First-principles data

porous carbon-doped oxide (SiCOH) with a methyl-to-silicon ratio of 2:3 (Si27C18O45H54 supercell), over 5 supercells of 144 atoms each by PBE0-D3(BJ) on r2SCAN+rVV10 geometries (remark: the glass is a bond-switching model) -> calculated median energy gap at the Gamma point, counting tail states 7.77 eV
amorphous sp²-bonded BN, over 5 cells of 132 atoms by PBE0-D3(BJ) on r2SCAN+rVV10 geometries (remark: the glass is a bond-switching model) -> calculated median energy gap at the Gamma point, counting tail states 4.10 eV
silicon-rich a-SiN:H ([H] = 13 at.%, cell composition Si52N56H16), over 5 supercells of 124 atoms each by rev-vdW-DF2 on r2SCAN+rVV10 geometries (remark: the glass is a bond-switching model) -> calculated median energy gap at the Gamma point, counting tail states 2.35 eV